Relaxed structures from a DFT study of Cl on S's site in Zn4SeS3 (P-43m)

They can include metastable forms and reference structures, such as a clean host or a free molecule. Learned potentials proposed many of the starting structures, and made any amorphous part.

A periodic cell (ClS17Se6Zn24, charge +1), relaxed in r2SCAN:
48
Lattice="-5.4591 -5.4591 5.4591 -5.4591 5.4591 5.4591 -5.4591 0 -10.9182" pbc="T T T"
Zn -7.015 1.266 -6.727
S -8.162 -2.707 -5.476
Se -10.901 -0.001 -5.468
Se -5.431 0.004 -5.469
S -8.208 2.75 -5.452
Zn -9.368 -4.181 -4.192
Zn -6.821 -1.402 -4.054
Zn -9.532 1.408 -4.048
S -8.167 0.01 -2.756
Cl -10.906 -2.729 -2.737
S -2.73 -0.003 -2.735
S -10.917 2.735 -2.734
S -5.453 2.723 -2.732
Zn -6.824 -4.055 -1.403
Zn -4.049 -1.401 -1.401
Zn -12.304 1.406 -1.421
Zn -6.845 1.407 -1.394
Zn -9.508 4.04 -1.407
Zn -9.367 -1.276 -1.28
S -8.168 -2.749 0.005
Se -10.932 -0.002 -0.003
Se -5.459 -0.009 -0.01
Se -0.022 0.003 0
S -8.188 2.723 -0.008
Zn -9.511 -4.053 1.415
Zn -12.301 -1.416 1.415
Zn -6.849 -1.392 1.405
Zn -9.508 1.398 1.398
Zn -4.092 1.404 1.397
Zn -6.869 4.059 1.392
S -5.463 -2.738 2.72
S -13.626 -0.008 2.743
S -8.189 -0.007 2.725
S -2.749 -0.01 2.709
S -10.902 2.726 2.724
S -5.473 2.729 2.726
Zn -6.865 -4.057 4.035
Zn -9.526 -1.394 4.045
Zn -4.075 -1.421 4.037
Zn -6.869 1.398 4.05
Zn -4.095 4.054 4.049
S -8.207 -2.75 5.446
Se -10.916 -0.01 5.459
S -8.185 2.723 5.457
Zn -7.01 -1.273 6.725
Zn -9.528 1.406 6.845
Zn -6.865 4.042 6.857
S -8.21 0.006 8.206

A periodic cell (ClS17Se6Zn24, charge -1), relaxed in r2SCAN with forces of up to 0.12 eV/Å left:
48
Lattice="-5.4591 -5.4591 5.4591 -5.4591 5.4591 5.4591 -5.4591 0 -10.9182" pbc="T T T"
Se -5.534 0.052 -10.84
Zn -7.265 1.868 -7.358
Zn -9.63 -1.409 -6.73
Se -5.57 0.195 -5.688
S -8.078 -2.709 -5.52
S -8.325 2.726 -5.391
Se -11.105 -0.207 -5.231
Zn -9.204 -4.239 -4.239
Zn -6.764 -1.285 -4.18
Zn -4.082 1.325 -4.16
Zn -9.621 1.32 -4.079
Zn -12.717 -1.887 -3.585
S -5.454 -2.699 -2.793
S -2.747 -0.03 -2.763
S -8.073 0.101 -2.784
Cl -10.078 -2.743 -2.708
S -10.91 2.745 -2.741
Zn -12.289 1.398 -1.475
Zn -6.814 -4.05 -1.436
Zn -4.067 -1.404 -1.409
Zn -6.807 1.487 -1.424
Zn -9.564 4.13 -1.396
Zn -9.143 -1.222 -1.248
Se -10.888 -0.041 -0.062
Se -5.49 0 -0.019
S -8.199 2.758 -0.028
S -8.066 -2.759 0.076
Zn -12.288 -1.504 1.325
Zn -9.518 1.401 1.364
Zn -4.076 1.38 1.408
Zn -6.847 4.024 1.416
Zn -6.818 -1.379 1.469
Zn -1.467 -1.404 1.463
S -10.859 -2.742 2.657
S -13.519 -0.095 2.72
S -8.183 0.035 2.728
S -5.501 -2.74 2.786
S -2.883 -0.114 2.756
S -5.481 2.696 2.785
Zn -9.537 -1.374 4.001
Zn -6.933 -4.06 4.055
Zn -4.131 4.106 4.122
Zn -6.813 1.307 4.177
S -8.314 -2.761 5.363
Se -10.914 -0.004 5.462
S -8.197 2.73 5.452
Zn -9.551 1.453 6.873
S -8.301 0.08 8.239

A periodic cell (ClS17Se6Zn24, atomic moments summing to 0.5 μB), relaxed in r2SCAN with forces of up to 0.11 eV/Å left:
48
Lattice="-5.4591 -5.4591 5.4591 -5.4591 5.4591 5.4591 -5.4591 0 -10.9182" pbc="T T T"
Se -5.506 0.042 -10.867
Zn -7.113 1.632 -7.111
Se -5.54 0.164 -5.636
S -8.106 -2.699 -5.499
S -8.272 2.746 -5.414
Se -11.045 -0.148 -5.301
Zn -9.246 -4.219 -4.228
Zn -6.771 -1.316 -4.145
Zn -9.585 1.352 -4.072
S -5.449 -2.702 -2.774
S -2.747 -0.018 -2.759
S -8.098 0.068 -2.777
Cl -10.363 -2.726 -2.732
S -10.905 2.748 -2.737
Zn -6.796 -4.049 -1.413
Zn -4.057 -1.403 -1.402
Zn -12.285 1.413 -1.443
Zn -6.819 1.466 -1.41
Zn -9.543 4.115 -1.397
Zn -9.203 -1.235 -1.257
S -8.098 -2.754 0.048
Se -10.892 -0.025 -0.043
Se -5.483 -0.005 -0.023
S -8.203 2.749 -0.022
Zn -9.538 -4.093 1.343
Zn -12.281 -1.457 1.366
Zn -6.817 -1.386 1.442
Zn -1.434 -1.406 1.429
Zn -9.512 1.4 1.386
Zn -4.106 1.39 1.403
Zn -6.859 4.037 1.404
S -10.872 -2.726 2.695
S -2.836 -0.066 2.723
S -13.549 -0.047 2.733
S -8.18 0.013 2.721
S -5.479 -2.745 2.762
S -5.482 2.712 2.771
Zn -6.9 -4.072 4.043
Zn -9.514 -1.377 4.034
Zn -4.136 -1.411 4.132
Zn -6.835 1.333 4.126
Zn -4.12 4.083 4.099
S -8.265 -2.777 5.409
Se -10.904 -0.01 5.471
S -8.185 2.725 5.455
Zn -9.53 1.43 6.867
Zn -7.121 -1.627 7.092
S -8.261 0.052 8.251

A periodic cell (ClS35Se12Zn48, charge +1), relaxed in r2SCAN:
96
Lattice="5.4591 10.9182 5.4591 5.4591 5.4591 -10.9182 -5.4591 10.9182 -5.4591" pbc="T T T"
S 2.734 10.914 -13.641
Zn 1.388 14.951 -12.335
Se -0.003 10.92 -10.913
S 2.724 13.646 -10.926
Se 0.019 16.378 -10.922
S 2.749 19.094 -10.902
Zn 3.911 9.646 -9.654
Zn 1.387 12.332 -9.521
Zn 6.864 12.334 -9.508
Zn -1.411 14.972 -9.528
Zn 4.049 14.982 -9.532
Zn 1.397 17.784 -9.493
Zn 4.081 20.453 -9.502
Cl 5.467 8.191 -8.19
S -2.727 10.922 -8.184
S 2.718 10.927 -8.171
S -0.001 13.663 -8.195
S 5.455 13.654 -8.201
S 2.73 16.381 -8.193
S 0.001 19.109 -8.179
S 5.46 19.105 -8.185
S 2.73 21.838 -8.189
S 5.45 24.56 -8.193
Zn 1.362 9.518 -6.862
Zn -1.38 12.315 -6.879
Zn 4.064 12.348 -6.864
Zn 1.4 14.987 -6.862
Zn 6.851 14.978 -6.867
Zn 4.053 17.782 -6.856
Zn 1.4 20.448 -6.852
Zn 6.84 20.443 -6.869
Zn 4.054 23.232 -6.855
Zn 3.904 6.719 -6.725
Zn 7.015 9.652 -6.724
Se 0 5.466 -5.458
S 2.717 8.21 -5.451
Se -0.003 10.925 -5.45
Se 5.446 10.922 -5.461
S 2.723 13.647 -5.467
S 8.182 13.646 -5.465
S -2.706 13.667 -5.466
Se 0.013 16.385 -5.457
Se 5.446 16.368 -5.466
Se 10.9 16.386 -5.455
S 2.726 19.111 -5.461
S 8.172 19.085 -5.465
Zn -3.9 12.186 -4.187
Zn -1.39 9.499 -4.071
Zn 1.414 12.315 -4.052
Zn -1.354 14.98 -4.057
Zn 4.046 14.973 -4.064
Zn 9.513 14.954 -4.067
Zn 1.412 17.782 -4.051
Zn 6.812 17.774 -4.06
Zn 4.046 20.436 -4.066
Zn 1.394 6.851 -4.041
Zn 4.068 9.519 -4.034
Zn 6.865 12.323 -4.045
S 8.17 16.37 -2.753
S -0.001 2.736 -2.736
S 2.737 5.459 -2.725
S 0.003 8.188 -2.725
S -2.707 10.91 -2.707
S 2.737 10.917 -2.724
S 5.453 13.647 -2.734
S 0.019 13.65 -2.725
S -2.701 16.39 -2.739
S 2.732 16.379 -2.729
S 0.003 19.115 -2.735
S 5.443 19.109 -2.726
Zn 1.398 4.051 -1.424
Zn -1.399 6.861 -1.405
Zn 4.066 6.859 -1.388
Zn 1.401 9.521 -1.4
Zn -1.359 12.324 -1.392
Zn 4.066 12.319 -1.388
Zn 1.411 14.991 -1.392
Zn 6.836 14.964 -1.398
Zn -1.368 17.797 -1.387
Zn 4.044 17.776 -1.392
Zn 1.393 20.44 -1.411
Se 0.02 5.457 0
S 2.727 8.186 0.001
Se 0.01 10.918 0.007
Se 5.465 10.924 0.007
S 2.729 13.648 0.001
S 8.184 13.649 -0.005
Se 0.012 16.385 0.01
S 2.718 19.117 -0.001
Zn 4.059 9.521 1.39
Zn 1.41 12.322 1.409
Zn 6.867 12.318 1.407
Zn 4.052 14.98 1.389
Zn 1.414 17.78 1.412
S 2.732 10.915 2.731
Zn 4.059 12.323 4.029

A periodic cell (ClS35Se12Zn48, charge -1), relaxed in r2SCAN:
96
Lattice="5.4591 10.9182 5.4591 5.4591 5.4591 -10.9182 -5.4591 10.9182 -5.4591" pbc="T T T"
Se 0.028 16.418 -16.335
S 2.737 10.927 -13.634
S 0.012 13.664 -13.645
Zn 1.336 15.057 -12.272
Zn 4.084 12.213 -12.182
Zn 1.755 20.634 -12.151
Se -0.138 16.583 -11.123
Se 0.003 10.939 -10.933
S 2.712 13.678 -10.939
S 2.836 19.097 -10.827
Se 5.324 10.725 -10.722
Zn 6.791 12.246 -9.573
Zn -1.375 15.121 -9.629
Zn 1.334 17.736 -9.602
Zn 1.386 12.38 -9.54
Zn 4.049 14.969 -9.533
Zn 4.112 20.469 -9.456
Zn 3.672 9.032 -9.03
S -0.016 13.743 -8.272
Cl 6.318 8.219 -8.206
S -2.697 10.928 -8.192
S 2.633 11.02 -8.169
S 5.462 13.644 -8.209
S 2.707 16.385 -8.234
S 0.01 19.103 -8.202
S 5.468 19.093 -8.187
S 2.725 21.865 -8.19
Zn 3.661 7.342 -7.335
Zn 4.046 12.322 -6.901
Zn -1.319 12.36 -6.945
Zn 1.405 14.976 -6.891
Zn 6.852 14.968 -6.876
Zn 4.036 17.77 -6.891
Zn 1.395 20.44 -6.878
Zn 6.848 20.441 -6.878
Zn 4.059 23.269 -6.855
Zn 1.401 9.544 -6.831
S 8.114 19.058 -5.552
S -2.714 8.189 -5.463
Se -0.043 10.921 -5.454
Se 5.464 10.889 -5.512
S 2.712 13.633 -5.471
S -2.614 13.682 -5.55
S 8.202 13.659 -5.468
Se 5.411 16.348 -5.492
Se 0.038 16.4 -5.477
S 2.748 19.126 -5.479
S 2.732 2.743 -5.45
S 2.63 8.213 -5.35
Zn -3.699 12.152 -4.224
Zn 4.06 9.491 -4.071
Zn 1.391 12.288 -4.073
Zn 6.84 12.316 -4.095
Zn -1.348 14.992 -4.069
Zn 4.034 14.958 -4.072
Zn 6.847 17.731 -4.095
Zn 1.434 17.792 -4.072
Zn 4.092 20.442 -4.065
Zn 1.388 6.827 -3.998
Zn -1.335 9.421 -4.032
Zn 9.519 14.991 -4.035
S 8.089 16.272 -2.758
S -2.602 16.49 -2.758
S 0.005 2.732 -2.727
S 2.717 5.436 -2.695
S -2.618 10.828 -2.697
S 2.727 10.904 -2.734
S 5.418 13.608 -2.749
S 0.02 13.653 -2.723
S 2.739 16.381 -2.73
S 5.469 19.101 -2.736
S 0.061 19.155 -2.744
S -0.011 8.103 -2.646
Zn 4.062 6.854 -1.424
Zn 1.409 9.484 -1.412
Zn -1.36 12.314 -1.383
Zn 4.035 12.297 -1.397
Zn 6.814 14.918 -1.398
Zn 1.408 14.99 -1.392
Zn 4.084 17.773 -1.402
Zn -1.318 17.859 -1.395
Zn 1.422 20.477 -1.383
Zn 1.332 4.097 -1.323
S 2.721 8.149 -0.002
Se 0.035 10.903 0.009
Se 5.462 10.919 0
S 2.728 13.646 0.006
Se 0.021 16.4 0.014
Se 5.457 16.362 0.012
Zn 4.052 9.497 1.377
Zn 1.418 12.306 1.414
Zn 6.873 12.325 1.413
Zn 4.05 14.979 1.412
Zn 1.423 17.792 1.421
S 2.752 10.895 2.728
Zn 4.062 12.328 4.054

A periodic cell (ClS35Se12Zn48, atomic moments summing to 0.5 μB), relaxed in r2SCAN:
96
Lattice="5.4591 10.9182 5.4591 5.4591 5.4591 -10.9182 -5.4591 10.9182 -5.4591" pbc="T T T"
S 2.738 10.924 -13.631
S -0.001 13.661 -13.64
Zn 1.345 15.037 -12.289
Zn 4.067 12.263 -12.224
Se -0.115 16.543 -11.071
Se 5.461 5.487 -10.887
Se 0.002 10.926 -10.921
S 2.704 13.677 -10.93
S 2.796 19.091 -10.86
Se 5.469 21.853 -10.903
Se 5.341 10.776 -10.767
Zn -1.405 15.081 -9.593
Zn 1.342 17.758 -9.564
Zn 6.801 12.275 -9.546
Zn 1.383 12.361 -9.53
Zn 4.043 14.979 -9.531
Zn 6.869 17.772 -9.502
Zn 4.096 20.45 -9.475
Zn 6.87 23.244 -9.492
Zn 3.79 9.287 -9.281
Cl 5.998 8.207 -8.195
S -2.723 10.931 -8.188
S -0.021 13.717 -8.248
S 5.45 13.65 -8.206
S 2.702 16.386 -8.225
S 5.463 19.096 -8.177
S 2.731 21.844 -8.175
S 2.66 10.985 -8.14
Zn 3.79 7.097 -7.102
Zn 4.066 12.34 -6.864
Zn -1.361 12.357 -6.92
Zn 1.394 14.984 -6.884
Zn 6.842 14.974 -6.874
Zn 4.031 17.772 -6.883
Zn 1.388 20.435 -6.865
Zn 6.851 20.443 -6.87
Zn 1.348 9.548 -6.84
Zn 4.056 23.256 -6.844
Zn 7.147 9.696 -6.7
S 2.721 2.74 -5.452
Se 5.47 10.909 -5.48
S 2.712 13.649 -5.469
S -2.66 13.69 -5.508
S 8.184 13.651 -5.475
Se 0.026 16.407 -5.477
Se 5.413 16.355 -5.486
S 8.129 19.049 -5.509
S 2.737 19.12 -5.471
S 2.651 8.236 -5.407
Se -0.049 10.942 -5.444
Zn -3.775 12.162 -4.215
Zn 4.058 9.512 -4.062
Zn 1.4 12.306 -4.066
Zn 6.865 12.318 -4.055
Zn -1.343 14.997 -4.068
Zn 4.041 14.962 -4.062
Zn 9.507 14.96 -4.059
Zn 6.804 17.749 -4.08
Zn 1.419 17.795 -4.064
Zn 4.061 20.446 -4.061
Zn 1.378 6.844 -4.031
Zn -1.375 9.455 -4.047
S 8.111 16.317 -2.778
S -2.648 16.449 -2.758
S 2.693 5.446 -2.708
S -0.015 8.139 -2.678
S 5.451 8.188 -2.735
S -2.652 10.871 -2.694
S 2.721 10.908 -2.732
S 5.443 13.629 -2.736
S 0.019 13.657 -2.727
S 2.726 16.378 -2.734
S 0.03 19.141 -2.741
S 5.444 19.106 -2.73
Zn 1.327 4.078 -1.356
Zn 4.04 6.854 -1.416
Zn 1.395 9.498 -1.405
Zn -1.351 12.324 -1.386
Zn 4.037 12.311 -1.401
Zn 1.405 14.995 -1.388
Zn 6.823 14.953 -1.387
Zn -1.346 17.828 -1.4
Zn 4.044 17.777 -1.405
Zn 1.403 20.465 -1.39
S 2.709 8.157 0.003
Se 0.021 10.91 0.012
Se 5.453 10.925 -0.004
S 2.718 13.645 0.005
Se 5.441 16.382 0
S 2.721 19.109 0.001
Zn 4.048 9.504 1.377
Zn 6.858 12.323 1.407
Zn 4.041 14.981 1.395
S 2.736 10.897 2.726
S 5.446 13.653 2.726
Zn 4.055 12.312 4.036

A periodic cell (ClS17Se6Zn24, charge +1), relaxed in HSE06:
48
Lattice="-5.4591 -5.4591 5.4591 -5.4591 5.4591 5.4591 -5.4591 0 -10.9182" pbc="T T T"
Zn -7.015 1.266 -6.727
S -8.162 -2.707 -5.476
Se -10.901 -0.001 -5.468
Se -5.431 0.004 -5.469
S -8.208 2.75 -5.452
Zn -9.368 -4.181 -4.192
Zn -6.821 -1.402 -4.054
Zn -9.532 1.408 -4.048
S -8.167 0.01 -2.756
Cl -10.906 -2.729 -2.737
S -2.73 -0.003 -2.735
S -10.917 2.735 -2.734
S -5.453 2.723 -2.732
Zn -6.824 -4.055 -1.403
Zn -4.049 -1.401 -1.401
Zn -12.304 1.406 -1.421
Zn -6.845 1.407 -1.394
Zn -9.508 4.04 -1.407
Zn -9.367 -1.276 -1.28
S -8.168 -2.749 0.005
Se -10.932 -0.002 -0.003
Se -5.459 -0.009 -0.01
Se -0.022 0.003 0
S -8.188 2.723 -0.008
Zn -9.511 -4.053 1.415
Zn -12.301 -1.416 1.415
Zn -6.849 -1.392 1.405
Zn -9.508 1.398 1.398
Zn -4.092 1.404 1.397
Zn -6.869 4.059 1.392
S -5.463 -2.738 2.72
S -13.626 -0.008 2.743
S -8.189 -0.007 2.725
S -2.749 -0.01 2.709
S -10.902 2.726 2.724
S -5.473 2.729 2.726
Zn -6.865 -4.057 4.035
Zn -9.526 -1.394 4.045
Zn -4.075 -1.421 4.037
Zn -6.869 1.398 4.05
Zn -4.095 4.054 4.049
S -8.207 -2.75 5.446
Se -10.916 -0.01 5.459
S -8.185 2.723 5.457
Zn -7.01 -1.273 6.725
Zn -9.528 1.406 6.845
Zn -6.865 4.042 6.857
S -8.21 0.006 8.206

A periodic cell (ClS17Se6Zn24, net moment 1 μB), relaxed in HSE06:
48
Lattice="-5.4591 -5.4591 5.4591 -5.4591 5.4591 5.4591 -5.4591 0 -10.9182" pbc="T T T"
Se -5.504 0.038 -10.862
Zn -7.117 1.642 -7.11
Zn -9.594 -1.408 -6.774
Se -5.545 0.159 -5.644
S -8.096 -2.703 -5.504
S -8.279 2.755 -5.413
Se -11.046 -0.158 -5.288
Zn -9.25 -4.212 -4.22
Zn -6.773 -1.311 -4.145
Zn -9.585 1.347 -4.073
S -5.443 -2.698 -2.781
S -2.749 -0.01 -2.763
S -8.1 0.07 -2.777
Cl -10.367 -2.721 -2.727
S -13.711 0.05 -2.665
S -10.9 2.751 -2.748
Zn -6.799 -4.048 -1.427
Zn -4.058 -1.395 -1.404
Zn -12.267 1.413 -1.447
Zn -6.826 1.467 -1.408
Zn -9.546 4.116 -1.401
Zn -9.21 -1.235 -1.259
S -8.095 -2.757 0.04
Se -10.896 -0.031 -0.041
Se -5.487 -0.002 -0.018
S -8.201 2.762 -0.019
Zn -9.541 -4.098 1.328
Zn -12.273 -1.465 1.369
Zn -6.826 -1.386 1.446
Zn -1.439 -1.409 1.432
Zn -9.512 1.402 1.375
Zn -4.095 1.383 1.402
Zn -6.853 4.041 1.41
S -10.866 -2.739 2.698
S -13.549 -0.056 2.726
S -2.832 -0.068 2.734
S -8.179 0.026 2.729
S -5.474 -2.737 2.762
S -5.484 2.694 2.768
Zn -6.895 -4.07 4.041
Zn -9.517 -1.375 4.032
Zn -6.832 1.331 4.146
Zn -4.128 4.08 4.09
S -8.264 -2.776 5.406
Se -10.907 -0.005 5.465
S -8.196 2.728 5.456
Zn -9.531 1.426 6.867
Zn -7.12 -1.64 7.098

A periodic cell (ClS17Se6Zn24, charge -1), relaxed in HSE06:
48
Lattice="-5.4591 -5.4591 5.4591 -5.4591 5.4591 5.4591 -5.4591 0 -10.9182" pbc="T T T"
Se -5.53 0.057 -10.836
Zn -7.27 1.868 -7.358
Zn -9.637 -1.416 -6.719
Se -5.567 0.195 -5.69
S -8.075 -2.712 -5.519
S -8.333 2.72 -5.385
Se -11.102 -0.213 -5.224
Zn -9.203 -4.242 -4.238
Zn -6.761 -1.282 -4.184
Zn -4.086 1.326 -4.167
Zn -9.623 1.31 -4.074
Zn -12.717 -1.873 -3.6
S -5.46 -2.695 -2.788
S -2.752 -0.029 -2.77
S -8.068 0.096 -2.779
Cl -10.063 -2.738 -2.71
S -10.906 2.748 -2.74
Zn -12.281 1.396 -1.474
Zn -6.819 -4.052 -1.435
Zn -4.068 -1.4 -1.407
Zn -6.805 1.488 -1.42
Zn -9.564 4.135 -1.396
Zn -9.143 -1.22 -1.243
Se -10.886 -0.046 -0.062
Se -5.493 -0.001 -0.02
S -8.201 2.759 -0.027
S -8.061 -2.755 0.08
Zn -12.283 -1.512 1.321
Zn -9.528 1.406 1.361
Zn -4.071 1.375 1.406
Zn -6.844 4.023 1.415
Zn -6.815 -1.374 1.473
Zn -1.465 -1.402 1.463
S -10.854 -2.74 2.661
S -13.513 -0.101 2.715
S -8.185 0.049 2.719
S -5.5 -2.745 2.784
S -2.888 -0.126 2.766
S -5.484 2.687 2.785
Zn -9.538 -1.36 3.999
Zn -6.932 -4.067 4.056
Zn -4.131 4.104 4.119
Zn -6.808 1.299 4.185
S -8.322 -2.761 5.349
S -8.197 2.731 5.449
Se -10.92 -0.002 5.46
Zn -9.555 1.452 6.864
S -8.307 0.094 8.242

A periodic cell (ClS17Se6Zn24, charge +1), relaxed in DD-RSH-CAM:
48
Lattice="-5.4591 -5.4591 5.4591 -5.4591 5.4591 5.4591 -5.4591 0 -10.9182" pbc="T T T"
Zn -6.995 1.282 -6.743
S -8.172 -2.704 -5.469
Se -10.896 -0.008 -5.459
Se -5.43 0.012 -5.475
S -8.204 2.756 -5.46
Zn -9.388 -4.166 -4.174
Zn -6.813 -1.4 -4.061
Zn -9.53 1.412 -4.053
S -8.172 0.003 -2.762
Cl -10.914 -2.731 -2.736
S -13.659 0.004 -2.706
S -2.729 -0.005 -2.735
S -10.917 2.736 -2.735
S -5.453 2.722 -2.731
Zn -6.82 -4.059 -1.402
Zn -4.049 -1.4 -1.396
Zn -12.303 1.413 -1.414
Zn -6.847 1.402 -1.397
Zn -9.511 4.045 -1.405
Zn -9.386 -1.29 -1.297
S -8.174 -2.75 -0.005
Se -10.936 -0.009 -0.012
Se -5.463 -0.011 -0.009
Se -0.023 0.014 0.008
S -8.192 2.72 -0.009
Zn -9.511 -4.056 1.413
Zn -12.299 -1.414 1.414
Zn -6.851 -1.397 1.402
Zn -9.515 1.392 1.394
Zn -4.096 1.402 1.393
Zn -6.866 4.06 1.388
S -5.462 -2.737 2.722
S -13.631 -0.003 2.741
S -8.187 -0.007 2.725
S -2.744 -0.003 2.706
S -10.901 2.728 2.724
S -5.475 2.726 2.726
Zn -6.862 -4.059 4.037
Zn -9.523 -1.397 4.049
Zn -4.075 -1.416 4.036
Zn -6.862 1.392 4.057
Zn -4.103 4.06 4.052
S -8.199 -2.752 5.453
Se -10.911 -0.011 5.459
S -8.185 2.719 5.46
Zn -6.991 -1.286 6.741
Zn -9.528 1.401 6.849
Zn -6.862 4.045 6.854

A periodic cell (ClS17Se6Zn24, net moment 1 μB), relaxed in DD-RSH-CAM:
48
Lattice="-5.4591 -5.4591 5.4591 -5.4591 5.4591 5.4591 -5.4591 0 -10.9182" pbc="T T T"
Se -5.506 0.039 -10.858
Zn -7.108 1.65 -7.118
Zn -9.598 -1.408 -6.766
Se -5.557 0.175 -5.661
S -8.095 -2.699 -5.5
S -8.277 2.748 -5.412
Se -11.058 -0.172 -5.273
Zn -9.255 -4.206 -4.213
Zn -6.768 -1.303 -4.152
Zn -9.589 1.341 -4.076
S -5.445 -2.695 -2.785
S -2.752 -0.012 -2.766
S -8.099 0.07 -2.781
Cl -10.372 -2.72 -2.727
S -13.707 0.052 -2.667
S -10.893 2.753 -2.749
Zn -6.799 -4.047 -1.427
Zn -4.06 -1.395 -1.403
Zn -12.265 1.417 -1.449
Zn -6.826 1.47 -1.409
Zn -9.551 4.121 -1.398
Zn -9.214 -1.241 -1.265
S -8.097 -2.761 0.042
Se -10.901 -0.036 -0.047
Se -5.486 0.002 -0.016
S -8.206 2.762 -0.02
Zn -9.546 -4.103 1.323
Zn -12.273 -1.468 1.37
Zn -6.826 -1.386 1.446
Zn -1.439 -1.41 1.434
Zn -9.518 1.4 1.372
Zn -4.087 1.386 1.406
Zn -6.853 4.037 1.41
S -10.861 -2.74 2.697
S -13.549 -0.057 2.73
S -2.83 -0.072 2.743
S -8.178 0.031 2.726
S -5.473 -2.738 2.764
S -5.485 2.691 2.772
Zn -6.896 -4.072 4.039
Zn -9.515 -1.371 4.031
Zn -4.123 4.079 4.09
Zn -6.826 1.324 4.151
S -8.258 -2.771 5.404
Se -10.908 -0.004 5.468
S -8.192 2.729 5.452
Zn -9.529 1.429 6.865
Zn -7.11 -1.648 7.107

A periodic cell (ClS17Se6Zn24, charge -1), relaxed in DD-RSH-CAM:
48
Lattice="-5.4591 -5.4591 5.4591 -5.4591 5.4591 5.4591 -5.4591 0 -10.9182" pbc="T T T"
Se -5.53 0.055 -10.834
Zn -7.251 1.854 -7.346
Zn -9.645 -1.42 -6.704
Se -5.587 0.216 -5.712
S -8.071 -2.71 -5.514
S -8.334 2.707 -5.379
Se -11.123 -0.233 -5.203
Zn -9.207 -4.24 -4.233
Zn -6.758 -1.273 -4.191
Zn -4.093 1.318 -4.175
Zn -9.632 1.297 -4.075
Zn -12.7 -1.863 -3.609
S -5.465 -2.69 -2.793
S -2.755 -0.031 -2.775
S -8.066 0.098 -2.782
Cl -10.07 -2.738 -2.709
S -10.898 2.75 -2.742
Zn -12.279 1.4 -1.477
Zn -6.823 -4.048 -1.437
Zn -4.072 -1.399 -1.407
Zn -6.804 1.493 -1.42
Zn -9.57 4.144 -1.392
Zn -9.145 -1.224 -1.247
Se -10.891 -0.05 -0.068
Se -5.49 0.007 -0.016
S -8.207 2.763 -0.029
S -8.063 -2.758 0.085
Zn -12.282 -1.517 1.319
Zn -9.534 1.407 1.357
Zn -4.053 1.379 1.412
Zn -6.842 4.019 1.416
Zn -6.813 -1.372 1.475
Zn -1.464 -1.404 1.466
S -10.848 -2.743 2.658
S -13.511 -0.105 2.718
S -8.182 0.06 2.717
S -5.5 -2.746 2.788
S -2.888 -0.136 2.781
S -5.482 2.682 2.789
Zn -9.539 -1.35 3.993
Zn -6.933 -4.07 4.055
Zn -4.121 4.1 4.116
Zn -6.8 1.291 4.192
S -8.319 -2.75 5.342
S -8.191 2.733 5.442
Se -10.925 0.001 5.461
Zn -9.555 1.459 6.858
S -8.304 0.099 8.235

A periodic cell (ClS17Se6Zn24, atomic moments summing to 0.5 μB), relaxed in r2SCAN:
48
Lattice="-5.4591 -5.4591 5.4591 -5.4591 5.4591 5.4591 -5.4591 0 -10.9182" pbc="T T T"
Zn -6.832 -1.348 -9.516
Zn -7.133 1.231 -6.699
S -8.102 -2.707 -5.511
Se -5.412 0.043 -5.512
S -8.271 2.744 -5.42
Se -10.841 -5.297 -5.289
Zn -6.798 -1.369 -4.102
Zn -9.563 1.403 -4.018
Zn -9.245 -3.82 -3.802
S -8.124 0.043 -2.786
Cl -11.475 -2.732 -2.738
S -2.713 -0.027 -2.711
S -10.926 2.742 -2.718
Zn -9.253 -1.668 -1.657
Zn -4.062 -1.421 -1.413
Zn -12.261 1.343 -1.392
Zn -6.841 1.416 -1.403
Zn -9.486 4.05 -1.427
Se -10.789 -0.157 -0.169
S -8.111 -2.785 0.045
Se -5.468 -0.02 -0.012
S -8.186 2.72 -0.011
Zn -12.243 -1.411 1.321
Zn -9.541 1.334 1.326
Zn -9.477 -4.071 1.421
Zn -6.862 -1.383 1.414
Zn -4.117 1.406 1.403
Zn -6.859 4.05 1.391
S -10.901 -2.747 2.696
S -5.504 -2.735 2.749
S -13.535 -0.072 2.743
S -2.838 -0.051 2.717
S -8.198 0.002 2.722
S -10.899 2.71 2.683
S -5.466 2.752 2.76
Zn -9.555 -1.395 4.012
Zn -6.84 -4.1 4.106
Zn -4.099 -1.467 4.078
Zn -12.262 1.381 4.061
Zn -6.87 1.398 4.057
Zn -4.14 4.134 4.135
S -8.278 -2.762 5.407
Se -10.884 -0.013 5.478
Se -5.488 -0.029 5.48
S -8.172 2.756 5.464
Zn -7.165 -1.24 6.704
Zn -9.547 1.472 6.855
S -8.282 0.063 8.219
